Computed values

clean rutile GeO$_2$(110) slab, ordered monolayer of the thiol C18H38S (R-SH → RS* + H*, R = octadecyl, H* on a surface anion), areal density 2.8 nm⁻², 1-molecule supercell; r2SCAN+rVV10 on rev-vdW-DF2 geometries (remark: not checked against measurements; sensitive to the slab's thickness); reaction energy per molecule relative to the uncoated surface and gas-phase molecules (negative = favorable) -3.13 eV